Calculated properties

| Formula | Symmetry | Case | Method | Remark | Result |
|---|---|---|---|---|---|
| diamond cubic Si | Fd-3m | Tc on Si's site, charge 0, spin 1/2, about D2d symmetry, nucleus: Tc with 4 Si at 2.37 Å, part of the defect and with the most spin | DD-PBE0 on HSE06 geometries | transition-metal guests' couplings missed their lab check; the orbital term is left out, and may be large | isotropic ⁹⁹Tc hyperfine coupling a -125 MHz; axial ⁹⁹Tc hyperfine coupling b (A∥ = a + 2b) 87.3 MHz |
| CF4_ads on rhodium (211) | - | - | r²SCAN+rVV10//rev-vdW-DF2 | the same calculation in rev-vdW-DF2 missed its lab check on binding energies; the slab's lower magnetic state isn't used | Gibbs free energy change on adsorption (harmonic) at 200 °C and 10 Pa 0.77 eV; Gibbs free energy change on adsorption (harmonic) at 300 °C and 10 Pa 0.97 eV; Gibbs free energy change on adsorption (harmonic) at 400 °C and 10 Pa 1.17 eV |
| F on O's site in amorphous InGaZnO4 | - | at an O site originally bonded to Zn at 1.96 Å, In at 2.03 Å, In at 2.08 Å, Fermi level at the conduction band minimum, against ½F2 and ½O2 | HSE06 hybrid DFT | a learned potential made the glass; not checked against measurements; one site in one model; the ion has left its site, so it's more like an interstitial near a neutral vacancy; includes a lasting rearrangement of the glass | formation energy of the defect in the -1 charge state -0.67 eV |
| gaseous AsH2(OiPr)⁺ | - | doublet, cation of: isopropoxyarsine | ωB97X-D3(BJ) | the ion is at best metastable | zero-point vibrational energy 3.126 eV |
| amorphous HfO2 with 6.7 OH per nm² | - | surface Hf atom (bonded to 6 O, and to N of the adsorbate; 1.4 Å below the adsorbate-free surface's top heavy atom) beside intact adsorbed Zr(NMe2)4, coverage 0.84 per nm² | PBEsol ΔSCF on r²SCAN+rVV10 geometries | its lab check passed, but had no case like this; one small patch, and a learned potential made the glass; its calibration, in a metal, may not carry over; at best metastable, as a reacted form is lower; a bond of the surface opens; less sure for a transition metal in a compound | Hf 4f7/2 core-level binding energy (CLBE, from the surface's pre-adsorption vacuum level, aligned to one measured peak) 20.66 eV |
| BNB_ads on ruthenium (10-15) | - | - | rev-vdW-DF2 | - | q_ads (Bader) -0.53 e; ΔWF on adsorption, 1.35 nm² per adsorbate 0.07 eV; ω_max of the adsorbate (harmonic) 1158 1/cm |
| zinc blende AlAs | F-43m, #216 | As-site O (O_As), ground-state configuration in each charge state | r2SCAN meta-GGA | not checked against measurements | relaxation volume for q = -1, EF at the VBM -24.6 Å3; defect relaxation volume in charge state -1 at EF = E_CBM -21.5 Å3; biaxial strain coefficient of the defect formation energy ((001) plane, tensile positive), lowest value over all orientations, charge state -1, Fermi energy at the valence-band edge 67 meV/%; maximum dE_f/dε over defect orientations for biaxial tensile strain in the (001) plane, q = -1, EF at the VBM 234 meV/%; lowest slope of formation energy vs. tensile strain among defect orientations, uniaxial stress along [110], charge -1, Fermi level at the valence band maximum -17 meV/%; max. dE_f/dε over orientations (uniaxial stress ∥ [110], tensile ε > 0, q = -1, EF = E_VBM) 119 meV/% |
| non-crystalline In–Ga–Zn oxide with [In]:[Ga]:[Zn] = 1:3:2 | - | O atom (bonded to 2 Ga and 1 Zn; 2.83 Å from the defect) at interstitial H (charge -1; as H on metal; nearest metals Ga at 1.6 Å, Zn at 1.8 Å, Ga at 3.0 Å, Ga at 3.3 Å and Zn at 3.4 Å) | r2SCAN meta-GGA | such values missed their lab check; a learned potential made the glass; usually not the lowest form at this charge | C_Q (e²qQ/h) of ¹⁷O 5.97 MHz; EFG asymmetry parameter η 0.24 |
| silanol-terminated alpha-cristobalite SiO2 (101) surface, 4.9 OH nm⁻², all single silanols | - | etch step (*O)2(*S)SiF + HF(g) + H2O(g) → (*O)(*S)SiF2 + *OH + H2O(g) (HF breaking the Si-O back bond, with H2O as the proton's relay; S in place of one of the site's O neighbours), surface area of 1.63 nm² per cell | rev-vdW-DF2//r²SCAN+rVV10 | r2SCAN+rVV10 missed its lab check on barriers; a better way to the gas may need less | overall energy barrier, desorption included (largest energy rise from any state to any later state) 1.34 eV |
| isolated neutral O–Fe diatomic system | - | lowest electronic state located, positive if the negative end points away from Fe | scalar-relativistic r²SCAN | - | electric dipole moment at an internuclear distance of 0.9 Å -3.87 D; electric dipole moment at an internuclear distance of 1 Å -2.69 D; electric dipole moment at an internuclear distance of 1.1 Å -0.06 D; electric dipole moment at an internuclear distance of 1.2 Å 0.92 D; electric dipole moment at an internuclear distance of 1.3 Å 1.90 D; electric dipole moment at an internuclear distance of 1.4 Å 2.83 D |
| a 6-atom Pd cluster on bare GaN(10-10) | - | unreacted with the surface | rev-vdW-DF2 | the same calculation in r2SCAN+rVV10 missed its lab check; a larger cell may hold a lower, longer shape | energy of the heaped or upright form less the flat-lying form 0.14 eV |
| p(2×1)-O/Mo(110) (0.5 ML, threefold hollow) | - | surface Mo atom (bonded to 2 O and 10 Mo, and to I of the adsorbate; 1.1 Å below the adsorbate-free surface's top heavy atom) beside intact adsorbed EtI, coverage = 0.89/nm2 | r²SCAN ΔSCF on r²SCAN+rVV10 geometries | its lab check passed, but had no case like this | Mo 3d5/2 BE (vs. EF, one-point calibration to experiment) 228.32 eV; EB(Mo 3d5/2) − EB(substrate Mo 3d5/2) 0.43 eV; ΔBE_initial(Mo 3d5/2) vs. substrate peak 0.51 eV; final-state (screening) contribution to the Mo 3d5/2 binding energy shift from the substrate line -0.08 eV |
| amorphous Al2O3 with 7.2 F per nm² | - | Cl atom (bonded to Al of the surface) of reacted BCl3 (split into BCl2 (on O) and Cl (on Al)), coverage 0.90 per nm² | r²SCAN+rVV10 | one small patch, and a learned potential made the glass; the surface is metastable, as it has a lower form; other products may be lower | distance from adsorbate Cl to the bonded surface Al atom 2.09 Å; height relative to the topmost heavy atom of the surface before adsorption 0.2 Å |
| non-crystalline In–Ga–Zn oxide with [In]:[Ga]:[Zn] = 2:2:1 | - | O atom (neighbours Ga at 1.84 Å (which has 4 O), In at 2.11 Å (5 O), In at 2.16 Å (5 O)), quenched sample no. 4, free of defects, convolved with a 1 eV broadening function, energies calibrated on the observed peak of ZnO | r²SCAN with a full core hole | not checked against measurements; a learned potential made the glass | O K-edge σ_abs at peak 1 of 2 0.85 Mb; absolute height of the 2nd of 2 peaks in the oxygen K-edge absorption spectrum 0.97 Mb |
| SiCl4-adsorbed slab of hydroxylated tetragonal SrTiO3(001), SrO-ended, with 3.3/nm² OH bridging pairs of Sr and 3.3/nm² lattice OH | - | coverage 0.83 × 10¹⁴ cm⁻², molecular state | r²SCAN+rVV10 | the real surface's reconstruction is left out; the surface is metastable, as it has a lower form; at best metastable, as a reacted form is lower in r2SCAN+rVV10; a bond of the surface opens | adsorbate net charge from Bader analysis -0.05 e; vacuum level shift upon adsorption 2.06 eV |
| CH3CHCH2* → CH2CHCH2* + H* on Cu(111) | - | - | harmonic transition-state theory on RPBE//rev-vdW-DF2 | - | log10 kb (s⁻¹ per site, unit coverages) at 300 °C 7.2; log10 of the probability of reaction per surface impingement from the gas at 300 °C -17.0 |
| COOH* fragmentation step giving CO* + OH* on an Ir(211) slab | - | - | harmonic transition-state theory on r²SCAN+rVV10//rev-vdW-DF2 | the same calculation in rev-vdW-DF2 missed its lab check on barriers | log10(kf/s⁻¹) at 200 °C 8.9; log10(kf/s⁻¹) at 300 °C 9.7; log10(kf/s⁻¹) at 400 °C 10.3; log10 kb (s⁻¹ per site, unit coverages) at 300 °C -1.4 |
| Si2N2O in non-crystalline form | - | reaction Si-N + H2O → Si-OH + H-N of one molecule with one Si-N bond, at one 1.75 Å bond picked as typical, with the attacked Si bonded to 1 O and 3 N, and the leaving N to 3 Si at angles of 87° and 134° to the bond, at the transition state | r²SCAN+rVV10 | a learned potential made the glass; the attacked bond doesn't fully break | imaginary normal-mode frequency with the remainder of the glass matrix immobilized 1458 1/cm; distance between the attacked Si and the leaving N 1.92 Å; distance of the molecule's oxygen atom from the attacked silicon atom 1.84 Å; O–H distance (O from the molecule, H the transferred atom) 1.27 Å; internuclear distance r from the migrating H to the leaving-group N 1.31 Å |
| bare Co(0001) | - | surface Co atom (bonded to 9 Co, and to 2 F of the adsorbate; 0.1 Å above the adsorbate-free surface's top heavy atom) beside reacted XeF2 (split into Xe (with no bond to the surface) and 2 × F (on Co)), coverage 1.19 per nm² | r²SCAN ΔSCF on r²SCAN+rVV10 geometries | its lab check passed, but had no case like this; other products may be lower; about the mean of a spin-split line | EB(Co 2p3/2) − EB(substrate Co 2p3/2) -0.06 eV; ΔBE_initial(Co 2p3/2) vs. substrate peak -0.20 eV; final-state (screening) contribution to the Co 2p3/2 binding energy shift from the substrate line 0.14 eV |
| bond-breaking step that turns adsorbed Ti(NH2)Cl4 into adsorbed Ti(NH2)Cl3 plus chlorine adatom on N/Ti-terminated TiN(100) | - | - | r²SCAN+rVV10//rev-vdW-DF2 | this method puts whole depositions too far uphill | ΔrE for separately adsorbed species -0.79 eV |
| atomic Cl adsorbed on GaAs(100)-(2×2), ending in As dimers with one H each | - | coverage 0.78 per nm² | RPBE-D3//r²SCAN+rVV10 | not checked against measurements; a bond of the surface opens | Ead (negative values indicate attraction to the surface) -2.11 eV; E(adsorbate/surface) − E(surface) − ½E(Cl2) -0.81 eV |
| Cu3Al | Pmmn, #59 | Cu-site Cl (Cl_Cu), Cu site at Wyckoff position 4e, cell with a < b | r²SCAN + defect scattering theory | not checked against measurements | orientationally averaged specific residual resistivity (dilute limit) 15.8 μΩ cm per at.%; Δρ0,a/c in the dilute limit 11.8 μΩ cm per at.%; dρ_0,b/dc (c → 0) 17.8 μΩ cm per at.%; Δρ0,c per at.% in the dilute limit 17.8 μΩ cm per at.% |
| wurtzite ZnO | P63mc | vacancy of Zn next to interstitial H, charge +1, spin 1, about Cs symmetry, nucleus: Zn with 4 O at 1.94 to 2.02 Å, 2.02 Å from the atom with the most spin, mean of 2 alike | HSE06 hybrid DFT | the isotropic part lacks core polarization | principal component of A(⁶⁷Zn) with the smallest absolute value -7.29 MHz; ⁶⁷Zn HFC tensor eigenvalue of intermediate magnitude -10.8 MHz; principal component of A(⁶⁷Zn) with the largest absolute value -10.9 MHz |
| the reaction SiCl2I2* → SiCl2I* + I* on Si-terminated tetragonal WSi2(112) | - | - | RPBE//rev-vdW-DF2 | - | transition-state level on the energy profile, with the gas-phase reactant as zero -0.44 eV |
| gaseous Ti(vinyl)(OMe)3 | - | name: trimethoxo(vinyl)titanium | ωB97M-V//ωB97X-D3(BJ) | not checked against measurements | vertical IE 9.25 eV; adiabatic IE 8.10 eV; adiabatic electron affinity (AEA) 0.66 eV; vertical photodetachment energy of the anion 1.42 eV |
| Zr2Al2O7 in non-crystalline form | - | reaction Al-O + H2O → Al-OH + H-O of one molecule with one Al-O bond, at one 2.08 Å bond picked as typical, with the attacked Al bonded to 5 O, and the leaving O to 2 Al and 2 Zr at angles of 91°, 94° and 109° to the bond, before the molecule comes | r²SCAN+rVV10 | a learned potential made the glass | Bader charge on the attacked Al atom 2.49 e; AIM charge on the departing oxygen atom -1.51 e |